Computed values

ruthenium metal (Ru) (space group No. 225), shear displacement of 1/6[11-2] across the (111) slip plane | DFT (r2SCAN) (remark: not checked against measurements) | unstable SFE with out-of-plane relaxation only: 558 mJ/m² | fractional slip displacement at the energy maximum, relaxed only along the plane normal: 0.47 | τ_max (relaxed only along the normal): 12.05 GPa | GSFE at full slip (normal relaxation only): -610 mJ/m²
beryllia (BeO) (space group No. 186), shear displacement of 1/3[1-100] across the (0001) slip plane, slip between the narrowly spaced planes (glide set), biaxial in-plane strain of +2% | LDA on r2SCAN geometries (remark: not checked against measurements) | unstable SFE with out-of-plane relaxation only: 1610 mJ/m² | GSFE at full slip (normal relaxation only): 90.9 mJ/m²
zinc(II) selenide (ZnSe) (space group No. 216), shear displacement of 1/2[1-10] across the (111) slip plane, glide set | DFT (r2SCAN) (remark: not checked against measurements) | γ_us (normal and lateral relaxation): 714 mJ/m² | fraction of the full slip at which the generalized stacking fault energy peaks, also relaxed laterally: 0.25
NiAl (space group Pm-3m), slip by 1/2[1-11] on (110), under 2% tensile biaxial strain in the plane | RPBE on r2SCAN geometries (remark: not checked against measurements) | unstable SFE with out-of-plane relaxation only: 768 mJ/m² | GSFE at full slip (normal relaxation only): 710 mJ/m²
beryllium telluride (BeTe) (space group No. 216), shear displacement of 1/2[1-10] across the (111) slip plane, cut between bilayers, i.e. shuffle set | LDA on r2SCAN geometries (remark: not checked against measurements) | γ_us (normal and lateral relaxation): 1045 mJ/m²
GaP (space group F-43m), slip by 1/2[1-10] on (111), in the shuffle set, under 3% compressive strain along the plane's normal, counting the work against that constant stress | LDA on r2SCAN geometries (remark: not checked against measurements) | unstable SFE with out-of-plane relaxation only: 1431 mJ/m²
VSi2 (space group P6222), slip by 1/3[2-1-10] on (01-10), between atomic planes 0.64 Å apart | DFT (r2SCAN) (remark: not checked against measurements; this method probably overstates the magnetism) | unstable SFE with out-of-plane relaxation only: 2929 mJ/m² | fractional slip displacement at the energy maximum, relaxed only along the plane normal: 0.25 | τ_max (relaxed only along the normal): 42.52 GPa
boron arsenide (BAs) (space group No. 216), shear displacement of 1/2[1-10] across the (111) slip plane, shuffle-set slip, 10×10²⁰ conduction electrons per cubic centimeter | PBEsol on r2SCAN geometries (remark: not checked against measurements) | γ_us (normal and lateral relaxation): 2330 mJ/m²
AlP (space group F-43m), slip by 1/2[1-10] on (111), in the glide set | HSE06 on r2SCAN geometries (remark: not checked against measurements) | γ_us (normal and lateral relaxation): 1481 mJ/m²
Cu-Be compound CuBe (space group No. 221), shear displacement of 1/2[1-11] across the (110) slip plane | LDA on r2SCAN geometries (remark: not checked against measurements) | γ_us (normal and lateral relaxation): 752 mJ/m²
aluminum nitride (AlN) (space group No. 216), shear displacement of 1/2[1-10] across the (111) slip plane, glide set | DFT (r2SCAN) (remark: not checked against measurements) | γ_us (normal and lateral relaxation): 2288 mJ/m² | fraction of the full slip at which the generalized stacking fault energy peaks, also relaxed laterally: 0.25
aluminum arsenide (AlAs) (space group No. 216), shear displacement of 1/2[1-10] across the (111) slip plane, shuffle-set slip, ε_zz = +3% (z along the slip-plane normal), with the work term for the corresponding constant stress | HSE06 on r2SCAN geometries (remark: not checked against measurements) | γ_us (normal and lateral relaxation): 1166 mJ/m²